Simulation summary

According to r²SCAN+rVV10, a gain peak (mostly the O-H stretch of hydrogen-bonded OH bonded to Si) in the infrared difference spectrum (after less before, reacting groups only, field normal to the surface, 20 cm-1 line width) of the step O-Ru(EtCp)* + N2H4 → O-Ru(NHNH2)* + EtCpH (earlier: Ru(EtCp)(dmpd) binds at O-H and loses dmpd as Hdmpd; dmpd = 2,4-dimethylpentadienyl) on hydroxylated (101) face of α-cristobalite SiO2 with 4.9 OH nm⁻² present as single silanols (1.6 nm² surface cell) (remark: such values missed their lab check in r2SCAN+rVV10; the product may have lower forms) has a harmonic wavenumber of 2637 cm-1.